Formula, Symmetry, Functional, Result
L10 NiCu, -, PBEsol, energy of formation 0.0 eV per atom
trigonal Se4 Sn1 Ti1, #164, LDA, elastic constant C33 64.75 GPa; elastic constant C44 14.48 GPa; Poisson's ratio (Hill average) 0.287